Computed values

With DFT (PBEsol), we obtain for Hf3NbC4 (space group P4/mmm) (remark: without LO-TO splitting) a highest zone-center phonon frequency of 660 cm⁻¹.

With B3PW91, we obtain for the zinc gallium aluminum oxide Zn2GaAl3O8 (space group R-3m, No. 166) a theoretical band gap of 5.8 eV.

Calculations on CsRbThPbS4 (space group P2/m, No. 10) with HSE06 hybrid DFT yield a lattice constant a of 7.492 Å, a lattice constant b of 4.272 Å, a lattice constant c of 8.153 Å, a density of 5.226 g/cm³, a mean distance to the nearest neighbour of 2.977 Å and a β of the conventional cell of 106.9 °.

With HSE06 hybrid DFT, we obtain for TiAuZnSn (space group Pmmm) a bulk modulus of 118 GPa.

With rVV10, we obtain for 1T-HfTe2 (space group P-3m1) (at 1.5 GPa) (remark: without LO-TO splitting) a highest zone-center phonon frequency of 175 cm⁻¹.

Calculations on InAl2P2Sb (space group Cm, No. 8) (ε_[100] = +2.4%, uniaxial) with DFT (PBEsol) yield a lowest optical phonon at the zone centre (negative if imaginary) of 65.93 cm⁻¹, a mean lattice thermal conductivity at 300 K of 18.07 W/(m K) and a mean lattice thermal conductivity at 300 K with a single isotope of each element of 18.18 W/(m K).

With SG4, we obtain for Mo2BGe (space group P63/mmc) a formation energy of -0.3 eV per atom.

Calculations on ZrGa2Si (space group P4/mmm) with HSE06 hybrid DFT yield a theoretical band gap of 0.0 eV.

Calculations on the vanadium manganese indium carbide VMn3In2C2 (space group P3m1, No. 156) with r2SCAN meta-GGA (remark: without LO-TO splitting) yield a highest zone-center phonon frequency of 632 cm⁻¹.

With rVV10, we obtain for NbTe2Br2 (space group P-1) (remark: without LO-TO splitting) a highest zone-center phonon frequency of 248 cm⁻¹.

With r2SCAN meta-GGA, we obtain for the zinc hafnium fluoride ZnHfF6 (space group R-3, No. 148) (in the ZnTiF6 lattice) a theoretical band gap of 7.0 eV.

Calculations on the Cr-Al compound Cr4Al (space group C2/m, No. 12) with r2SCAN-L yield a theoretical band gap of 0.0 eV.

Calculations on the lithium gold phosphide LiAuP2 (space group C2/m, No. 12) with DFT (PBEsol) yield a volume of 18 Å³ per atom.

With r2SCAN meta-GGA, we obtain for the Pd-In-Sn compound PdInSn (space group F-43m, No. 216) a theoretical band gap of 0.0 eV.

Calculations on CsKCd2Cl4Br2 (space group I4/mmm, No. 139) with PET-OMat-S (machine-learned potential) yield a shear modulus (Hill average) of 11.17 GPa, a Young's modulus (Hill average) of 29.44 GPa, a highest zone-centre vibration of the computed cell of 236.7 cm⁻¹, a Poisson's ratio (Hill average) of 0.318, a longitudinal speed of sound in a polycrystal of 3.369 km/s and a transverse speed of sound in a polycrystal of 1.741 km/s.

Calculations on PtAlGe (space group F-43m) (on the lattice of PtAlSn) with HSE06 hybrid DFT (remark: without LO-TO splitting) yield a highest zone-center phonon frequency of 193 cm⁻¹.

With DFT (PBEsol), we obtain for Mg4TaNbN6 (space group Cm) (at 10 GPa) a volume of 11 Å³ per atom.

Calculations on the cesium gold bromide CsAuBr6 (space group R-3, No. 148) with PET-MAD-S 1.6 (machine-learned potential) (remark: without LO-TO splitting) yield a highest zone-center phonon frequency of 222 cm⁻¹.

Calculations on the tungsten titanium silicide WTiSi2 (space group P4mm, No. 99) with LAK yield a volume of 15 Å³ per atom.

With DFT (PBEsol), we obtain for ordered Cd0.5Hg0.5Te (space group Pmm2, No. 25) a lowest optical phonon at the zone centre (negative if imaginary) of 20.26 cm⁻¹.

Calculations on YPb2BiO6 (space group C2/m) with MGGAC yield a hole mass (harmonic mean over directions) of 1.401 m_e.

With WC, we obtain for the lithium copper silicide LiCu2Si (space group Fm-3m, No. 225) (remark: without LO-TO splitting) a highest zone-center phonon frequency of 468 cm⁻¹.

Calculations on Cd4SSe2Te (space group P-4m2, No. 115) with mBEEF yield a formation energy of -0.7 eV per atom.

Calculations on SnGe (space group Imm2) with PET-OMAD-S (machine-learned potential) yield a volume of 28 Å³ per atom.